First-principles data

Sr3Mg2Ag2As4 [P-3m1]
functional: DFT (LDA)
remark: doubtful: it includes the strain energy of another functional's geometry
formation enthalpy: -0.9 eV per atom

orthorhombic Na2SnCl4 [Cmmm], on the lattice of Na2SnBr4
functional: DFT-PBEsol
average nearest-neighbor distance: 2.878 angstrom
avg. 1NN shell distance (Cl site): 2.943 angstrom